Simulation summary

CdNbPt2 (P4/mmm) by BEEF-vdW → wavenumber of the lowest-lying optical phonon at the Brillouin zone centre (negative if imaginary) 80.90 cm⁻¹
CsNa2Bi (Pmmn), external pressure of 1.5 GPa by PET-OMAD-S (machine-learned potential) (remark: doubtful: the result may have an error that comes from the set-up or the analysis) → wavenumber of the lowest-lying optical phonon at the Brillouin zone centre (negative if imaginary) 62.11 cm⁻¹
ZrNiGeSi (Pmn21) by PBEsol → wavenumber of the lowest-lying optical phonon at the Brillouin zone centre (negative if imaginary) 65.11 cm⁻¹, λ_e-ph 0.286, electronic mean free path at T = 300 K 6.579 nm
Mg4NbBiN6 (Cm) by PBEsol → wavenumber of the lowest-lying optical phonon at the Brillouin zone centre (negative if imaginary) 121.3 cm⁻¹, average ε_∞ 6.358
indium vanadate-V by r²SCAN → wavenumber of the lowest-lying optical phonon at the Brillouin zone centre (negative if imaginary) 92.89 cm⁻¹, average ε_∞ 6.139, n_∞ (orientational average) 2.478
TaW2S2Se4 (P3m1) by r2SCAN+rVV10 → wavenumber of the lowest-lying optical phonon at the Brillouin zone centre (negative if imaginary) 16.40 cm⁻¹
Ruddlesden-Popper barium orthostannate, shear strain of +1.5% between the [001] and [100] directions by PBEsol0 → wavenumber of the lowest-lying optical phonon at the Brillouin zone centre (negative if imaginary) 92.12 cm⁻¹
Mg3MoP4 (Pmn21), +0.5% uniaxial strain parallel to [100] by PBEsol → wavenumber of the lowest-lying optical phonon at the Brillouin zone centre (negative if imaginary) 45.91 cm⁻¹
SiHF3 (Cmc21), at 4.5 GPa by rVV10 → wavenumber of the lowest-lying optical phonon at the Brillouin zone centre (negative if imaginary) 77.39 cm⁻¹
SrCo2Pb2 (I4/mmm) by HSE06 → wavenumber of the lowest-lying optical phonon at the Brillouin zone centre (negative if imaginary) 68.78 cm⁻¹
MgCaZn3Se5 (Imm2) by PBEsol → wavenumber of the lowest-lying optical phonon at the Brillouin zone centre (negative if imaginary) 19.08 cm⁻¹, average ε_∞ 6.098, n_∞ (orientational average) 2.469
C7Ge4Si (P3m1) by GFN1-xTB (tight binding) → wavenumber of the lowest-lying optical phonon at the Brillouin zone centre (negative if imaginary) 47.04 cm⁻¹
corundum-type vanadium trioxide, (10-10) biaxial strain, ε = -2.4% by PBEsol (remark: doubtful) → wavenumber of the lowest-lying optical phonon at the Brillouin zone centre (negative if imaginary) 207.8 cm⁻¹
boron subphosphide (R-3m), external pressure of 10 GPa by PBEsol → wavenumber of the lowest-lying optical phonon at the Brillouin zone centre (negative if imaginary) 323.7 cm⁻¹, lattice thermal conductivity (κ_xx + κ_yy + κ_zz)/3 at 300 K 235.8 W/m-K, κ_lat ⊥ c at 300 K 250.1 W/m-K, lattice thermal conductivity in the c direction at 300 K 207.2 W/m-K, average κ_L at 300 K (isotopically pure) 267.5 W/m-K [measured: B6P (boron carbide type, R-3m) at ambient pressure: thermal conductivity 38 W/(m K) (polycrystal, 300 K)]
3R-niobium diselenide, -1% uniaxial strain parallel to [11-20] by r2SCAN+D3(BJ) → wavenumber of the lowest-lying optical phonon at the Brillouin zone centre (negative if imaginary) 134.7 cm⁻¹
CaCdO2 (Pnma) by MACE-MPA-0 (machine-learned potential) → wavenumber of the lowest-lying optical phonon at the Brillouin zone centre (negative if imaginary) -53.36 cm⁻¹